{"formula": "In4TeSeS2", "sg": "No. 6", "case": "sheet, 2 monolayers", "xc": "r2SCAN+D3(BJ)", "cleavage energy [J/m²]": 0.23}
{"formula": "vulcanite (CuTe)", "sg": "Pmmn", "case": "sheet, 2 layers", "xc": "PBE+D3(BJ)", "cleavage energy [J/m²]": 0.59}
{"formula": "BN", "sg": "No. 187", "case": "sheet, 2 monolayers", "xc": "rVV10", "cleavage energy [J/m²]": 0.45}
{"formula": "orthorhombic SnSe", "sg": "No. 62", "case": "sheet, 1-layer slab", "xc": "rev-vdW-DF2", "remark": "doubtful", "cleavage energy [J/m²]": 0.49}
{"formula": "SnSSe", "sg": "No. 8", "case": "sheet, 1-layer slab", "xc": "PBE+D3(BJ)", "cleavage energy [J/m²]": 0.33}
{"formula": "BiSbTe3", "sg": "R3m", "case": "sheet, 3 layers", "xc": "PBE+D3(BJ)", "cleavage energy [J/m²]": 0.47}
{"formula": "Ga2TeSe", "sg": "No. 160", "case": "sheet, 3 monolayers", "xc": "DFT (LDA)", "cleavage energy [J/m²]": 0.18}
{"formula": "BiTaSe4", "sg": "No. 10", "case": "sheet, 1-layer slab", "xc": "PBE+D3(BJ)", "cleavage energy [J/m²]": 0.44}
{"formula": "WSSe", "sg": "No. 160", "case": "sheet, 1-layer slab", "xc": "PET-OMAD-S+D3(BJ) (machine-learned potential)", "cleavage energy [J/m²]": 0.94}
{"formula": "LaI2", "sg": "No. 139", "case": "sheet, 3 monolayers", "xc": "PBE+D3(BJ)", "cleavage energy [J/m²]": 0.35}
{"formula": "ZrSnSe4", "sg": "C2/m", "case": "sheet, 2 layers", "xc": "PBE+D3(BJ)", "cleavage energy [J/m²]": 0.41}
{"formula": "beta-InSe", "sg": "No. 194", "case": "sheet, 1-layer slab", "xc": "PET-OMat-S+D3(BJ) (machine-learned potential)", "cleavage energy [J/m²]": 0.31}
{"formula": "Sn3SSe5", "sg": "No. 157", "case": "sheet, 1-layer slab", "xc": "r2SCAN+D3(BJ)", "cleavage energy [J/m²]": 0.29}
{"formula": "InGa2Se2S", "sg": "Cm", "case": "sheet, 2 layers", "xc": "PET-OMAD-S+D3(BJ) (machine-learned potential)", "cleavage energy [J/m²]": 0.47}
{"formula": "brucite MgH2O2", "sg": "P-3m1", "case": "sheet, 3 layers", "xc": "MACE-MPA-0+D3(BJ) (machine-learned potential)", "cleavage energy [J/m²]": 0.47}
{"formula": "alpha-SnO", "case": "sheet, 2 monolayers", "xc": "PBE+D3(BJ)", "cleavage energy [J/m²]": 0.57}